Calculated properties

- Al1 Mo5 Nb6 in Immm: r²SCAN σ_abs/V for a small spherical nanoparticle in water at λ = 400–700 nm 10 μm²/μm³, σ_abs/V for a small spherical nanoparticle in water at λ = 700–1350 nm 3.1 μm²/μm³
- N4 Np1 U1 in R-3m: r²SCAN V/N 12.0 Å^3/atom
- La1 Rb1 Se1 Te1 in R3m: r2SCAN+rVV10 heat of formation -1.91 eV atom⁻¹
- Cu1 Sc1 Zr1 in C2/m: r²SCAN density of states at the Fermi energy 0.78 per eV per atom
- (N2H6)(BF4)2 in P-1: r2SCAN+SOC r2SCAN band gap with spin-orbit coupling 8.87 eV
- In1 Mg8 Ni2 in C2/m: r²SCAN spectral reflectance R(λ) at 450 nm 73 %, spectral reflectance R(λ) at 550 nm 74 %, spectral reflectance R(λ) at 633 nm 72 %, spectral reflectance R(λ) at 650 nm 72 %
- C28H20Cl6N4 in P-1: r2SCAN+SOC VB spin splitting 0.00 meV, spin-splitting coefficient αVB 0.00 eV Å, conduction-band spin splitting 0.00 meV, CB spin-splitting coefficient α 0.00 eV Å
- ordered BaMg0.5Zn3.5 in P-4m2: r²SCAN hyperbolic bandwidth 0.00 eV, average interband ε₂ between 800 and 2500 nm 34
- Ga1 Ir1 La1 in Pnma: r²SCAN plasma frequency 3.51 eV, √⟨v_F²⟩ 3.92 ×10⁵ m/s, λ × ρ0 16.8 ×10⁻¹⁶ Ω m², lowest plasma frequency ωp 2.31 eV, plasma frequency along the direction where it is highest 4.30 eV, ρλ along the most favorable axis 11.4 ×10⁻¹⁶ Ω m²
- Sb4 Sn3 Zn1 in R3m: r2SCAN+rVV10 Sb 5s PDOS per atom integrated over occupied states 1.7, occupied Sb 5s band center relative to the Fermi level -9.46 eV, Sb 5p PDOS per atom integrated over occupied states 3.6, occupied Sb 5p band center relative to the Fermi level -2.83 eV
- Au1 Pt2 Sc4 Zn1 in R-3m: r²SCAN avg. Bader vol. (Sc) 10.7 Å^3, avg. Bader vol. (Pt) 28.8 Å^3, avg. Bader vol. (Au) 26.6 Å^3, avg. Bader vol. (Zn) 19.2 Å^3
- Ca1 In6 Ir6 in Immm: r²SCAN real part of the relative permittivity at 633 nm -0.84, Im(ε) at 633 nm 17
- F5 O2 Pb2 V1 in P-1: r2SCAN+SOC VB spin splitting 0.00 meV, spin-splitting coefficient αVB 0.00 eV Å, conduction-band spin splitting 0.00 meV, CB spin-splitting coefficient α 0.00 eV Å
- F6 Mn1 Sr1 in R-3m: r2SCAN+U n-type DOS effective mass 12 m₀, effective density of states for electrons at T = 300 K 9.9e+20 per cm³, ΔE to next CB (same spin) 0.00 eV, separation between the spin-up and spin-down conduction band minima 0.68 eV, hole effective mass mh* 4.3 m₀, hole density-of-states effective mass 6.5 m₀
- ordered PuI0.5Cl1.5 in C2/m: r2SCAN+U Pu 6d PDOS per atom integrated over occupied states 1.1, Pu 5f PDOS per atom integrated over occupied states 6.0, normalized first moment of the occupied Pu 5f projected density of states about the VBM -0.59 eV, I 5p PDOS per atom integrated over occupied states 5.2, normalized first moment of the occupied I 5p projected density of states about the VBM -4.71 eV, Cl 3p PDOS per atom integrated over occupied states 5.3
- B1 Br4 Cs1 in Cmcm: r2SCAN+rVV10 electron band mass 1.90 m₀